Simulation summary

ZnCdTe2 in P-4m2, No. 115 by HSE06 -> theoretical band gap 1.88 eV
Pb6SnO8 in Fm-3m, No. 225 by PBEsol -> shear modulus (Hill average) 40.79 GPa, Young's modulus (Hill average) 107.0 GPa, elastic constant C11 164.8 GPa, elastic constant C12 59.39 GPa, elastic constant C44 34.33 GPa, Poisson's ratio (Hill average) 0.311